Crystal & Symmetry & Case & Theory & Remark & Computed electronic band gap [eV] & observed \\
\hline
InCo$_2$AsP & Fmm2, #42 & in the MgCo$_2$AsP lattice & HSE06 & - & 0.00 & - \\
Ni4AgSe8 & F-43m & +0.8% uniaxial strain along [111] & HSE06 & - & 0.00 & - \\
CSi5 & R32 & -0.5% biaxial strain in the (0001) plane & LDA & doubtful: the gap is so narrow that the bands may be crossed or inverted & 0.14 & - \\
Mo$_4$N$_3$ & I4/mmm, #139 & - & N12 & - & 0.00 & - \\
CH$_3$N$_3$O$_2$S & P$\bar{1}$, #2 & at 1 GPa & MGGAC & - & 4.81 & - \\
C$_4$H$_{12}$Br$_4$FeP & F$\bar{4}$3m, #216 & - & r2SCAN+rVV10 & - & 1.88 & - \\
fct iron platinum & - & - & HSE06 & - & 0.00 & - \\
scheelite-type yttrium vanadate & I4$_1$/a, #88 & at 6 GPa & HSE06 & - & 4.52 & YVO4 (I41/amd) at ambient pressure: band gap = 3.8 eV \\
BaSrCo4P8 & P4/mmm & at 12 GPa & LDA & - & 0.00 & - \\
C$_5$H$_8$F$_4$N$_2$O & C2/c, #15 & biaxially strained by +0.75% in the (001) plane & r2SCAN+rVV10 & - & 4.82 & - \\
C$_2$H$_{18}$CdN$_2$O$_{12}$S$_2$ & P$\bar{1}$, #2 & at 1.5 GPa & r2SCAN+D3(BJ) & - & 5.69 & - \\
Ga$_2$NP & Cm, #8 & - & PBEsol & - & 0.00 & - \\